Crystal, Space group, Case, Theory, Remark, Result
cesium rhodium oxide Cs4RhO4, I4/m, "(100)-oriented surface, 8.6 Å film", DFT-r2SCAN, not the ground state, specific surface energy 0.38 J m-2
Ir-Co compound Ir3Co4, R-3m, -, SevenNet-l3i5 (machine-learned potential), -, bulk modulus B0 282 GPa
GeBi2Te4, R-3m, "P substituting for Te (3-fold site), 1 in 16", MACE-MPA-0 (machine-learned potential), doubtful: it includes the strain energy of another functional's geometry, ΔE_sub 1.20 eV
CaMgGe, Pnma, "(001) surface, 4.1 Å film", DFT-HSE06, -, specific surface energy 0.75 J m-2
In5Te2Se2S, R3m, "Cl substituting for S (Cl_{S}), 1 in 4", DFT-HSE06, -, electronic density of states near the Fermi level (within about 0.4 eV) 0.260 states/eV per atom
Pd-Au-Zn compound Pd9Au2Zn, P4/mmm, "neutral N interstitial (N_{i}), 24-atom cell, from the pure elements", DFT (LDA), doubtful: it includes the strain energy of another functional's geometry, formation enthalpy 0.33 eV
CoY2S2Te2O14, P-1, "La substituting for Y (La_{Y}), 1 in 4", DFT-PBEsol, -, ΔE_sub 0.13 eV
Al2Ga6P5Sb3, R3m, "S substituting for P (S_{P}) (site 1 of 5), 20% S", DFT-HSE06, -, theoretical occupied-unoccupied gap 0.000 eV
WRu3, I4/mmm, "(100) surface, 5.7 Å film", HSE12, doubtful: it includes the strain energy of another functional's geometry, specific surface energy 3.61 J m-2
WMo2Se3Te3, Cm, "sheet, 1 layer", rev-vdW-DF2, -, directional harmonic mean hole mass ⟨1/mh*⟩⁻¹ 0.626 m_0
TiCu2Al3, Pm, "neutral Cu vacancy (11-fold site), 24-atom cell, from the pure elements", DFT-PBEsol, -, formation enthalpy 1.54 eV
manganese tantalum oxide Mn2Ta2O7, C2/m, "(010)-oriented surface, 8.9 Å film", DFT-PBEsol, not the ground state, E_vac − E_VBM 5.11 eV
Al2C, P63/mmc, -, optB88-vdW, -, electronic density of states near the Fermi level (within about 0.4 eV) 0.046 states/eV per atom
platinum tin niobium sulfide PtSnNb2S8, Pm, -, rVV10, -, bulk modulus B0 43 GPa
Ag-Pd compound Ag5Pd3, C2/m, -, AM05, doubtful: it includes the strain energy of another functional's geometry, ΔE_mix vs. P63/mmc Ag and P63/mmc Pd -61.15 meV per atom
Hf-Ag-Zn compound HfAgZn, -, "(10-10) surface slab, about 13 Å thick (on the ordered crystal's own axes), with Cd for the outermost Ag", DFT-HSE06, -, work function φ 4.30 eV